DFT results

optPBE-vdW gives Au1 F6 Rb1 (space group #166) a lowest ω$_{opt}$(Γ) (< 0 if imaginary) of -59.30 cm^-1.

r²SCAN gives Ca1 Cu1 Si3 (space group #107) a volume of 16.8 Å^3/atom.

GGA-PBEsol predicts that ReRh2 (space group Cmcm) (+1% biaxial strain in the (010) plane) (remark: without LO-TO splitting) has a highest-frequency Γ mode without LO–TO splitting of 250 cm^-1.

PBEsol+DMFT gives Pd4 Pt1 (space group #69) a largest paramagnetic-state d-shell local moment at long times of 0.106 μB, a maximum instantaneous local moment of a d shell of 0.750 μB and a m*/m$_{band}$ of 1.139.

PET-OMat-S (machine-learned potential) predicts that Ag2 Ba1 Ge1 S1 Se3 (space group #1) (ε_[100] = -1%, uniaxial) (remark: without LO-TO splitting) has a highest-frequency Γ mode without LO–TO splitting of 346 cm^-1.

GGA-PBEsol predicts that Ca1 O5 Te1 Zn1 (space group #15) has a formation enthalpy of -1.77 eV/atom.

DD-RSH-CAM gives Al4 As5 Ga1 (space group #82) a theoretical E$_{g}$ of 2.20 eV.

r2SCAN+rVV10 gives Cu1 Ni1 Ru1 Ta1 (space group #47) (same cell size and shape as TaRuPtCu) (remark: doubtful) a mean Fermi speed of 3.456 10⁵ m/s.